Simulation summary

| Compound | Symmetry | Case | Method | Volume [Å³/atom] |
|---|---|---|---|---|
| CaAu4In2 | I4/mmm | -1% biaxial strain in the (100) plane | DFT (PBEsol) | 20.0 |
| Ag5In2Sn2 | P-3m1 | at 0.5 GPa | SG4 | 20.1 |
| Al1 Ir7 | Fm-3m, #225 | - | DFT (PBEsol) | 14.0 |
| Mg4 Rb1 Sb3 | P4/mmm, #123 | uniaxial strain ∥ [001]: +1% | DFT (PBEsol) | 30.6 |